Q: What does r2SCAN+rVV10 give for a surface Rh atom (bonded to 9 Rh, and to 2 C of the adsorbate; 0.2 Å above the adsorbate-free surface's top heavy atom; one of 2 alike) beside the adsorbed product of the step RuCp2 → Ru(C5H5)* + C5H5* on adsorbate-free Rh (111) facet (areal coverage of 1.01 per square nanometer) (remark: the product may have lower forms)?
A: The shortest bond length Rh-Rh is 2.67 Å, the longest bond length Rh-Rh is 2.78 Å, the shortest bond length Rh-C (to the adsorbate) is 2.16 Å and the longest bond length Rh-C (to the adsorbate) is 2.19 Å.